{"formula": "Co1 Ni2 Ti1", "sg": "P4/mmm", "case": "+2% isotropic strain within the (001) plane", "xc": "DFT (PBEsol)", "lattice constant a [Å]": 3.572, "lattice constant c [Å]": 3.561, "density [g/cm³]": 8.191, "mean distance to the nearest neighbour [Å]": 2.522, "shortest distance from Ti to its first shell of neighbours [Å]": 2.522, "longest distance from Ti to its first shell of neighbours [Å]": 2.526}
{"formula": "Au2 Sb1 Se1", "sg": "R-3m", "xc": "r2SCAN meta-GGA", "lattice constant a [Å]": 3.918, "lattice constant c [Å]": 19.62, "density [g/cm³]": 11.36, "mean distance to the nearest neighbour [Å]": 2.783}
{"formula": "Al2 Ir1 Mg4 Pt1", "sg": "P-6m2", "xc": "r2SCAN meta-GGA", "lattice constant a [Å]": 4.322, "lattice constant c [Å]": 8.666, "density [g/cm³]": 6.377, "mean distance to the nearest neighbour [Å]": 2.673, "shortest distance from Pt to its first shell of neighbours [Å]": 2.496, "longest distance from Pt to its first shell of neighbours [Å]": 2.496}
{"formula": "Ba1 Co4 P8 Sr1", "sg": "P4/mmm", "case": "at p = 3 GPa", "xc": "r2SCAN meta-GGA", "lattice constant a [Å]": 6.524, "lattice constant c [Å]": 5.382, "density [g/cm³]": 5.135, "mean distance to the nearest neighbour [Å]": 2.286, "shortest distance from P to its first shell of neighbours [Å]": 2.143, "longest distance from P to its first shell of neighbours [Å]": 2.250}
{"formula": "Fe4 Pd3 Pt2", "sg": "Imm2", "xc": "r2SCAN meta-GGA", "lattice constant a [Å]": 3.897, "lattice constant b [Å]": 8.164, "lattice constant c [Å]": 7.930, "density [g/cm³]": 12.28, "mean distance to the nearest neighbour [Å]": 2.574}
{"formula": "Cr1 O6 Sr2 Ta1", "sg": "P4/mbm", "case": "FM ordering", "xc": "r2SCAN meta-GGA", "lattice constant a [Å]": 5.574, "lattice constant c [Å]": 7.948, "density [g/cm³]": 6.781, "mean distance to the nearest neighbour [Å]": 2.096}
{"formula": "Co1 In3 Pd4", "sg": "P2/m", "case": "+1.6% isotropic strain within the (001) plane", "xc": "DFT (PBEsol)", "lattice constant a [Å]": 5.666, "lattice constant b [Å]": 4.011, "lattice constant c [Å]": 5.670, "density [g/cm³]": 10.71, "mean distance to the nearest neighbour [Å]": 2.715, "shortest distance from Co to its first shell of neighbours [Å]": 2.682}
{"formula": "Ge4 Se5 Sn1", "sg": "Immm", "case": "[001] axis strained uniaxially by +2%", "xc": "r2SCAN meta-GGA", "lattice constant a [Å]": 3.986, "lattice constant b [Å]": 5.708, "lattice constant c [Å]": 20.62, "density [g/cm³]": 5.693, "mean distance to the nearest neighbour [Å]": 2.787, "shortest distance from Se to its first shell of neighbours [Å]": 2.761}